{"formula": "VCdCsCl6", "sg": "P312, No. 149", "case": "Xe_i^× defect, supercell size: 27 atoms, reference: pure elements", "xc": "DFT (LDA)", "remark": "doubtful: it includes the strain energy of another functional's geometry", "formation energy [eV]": 0.16}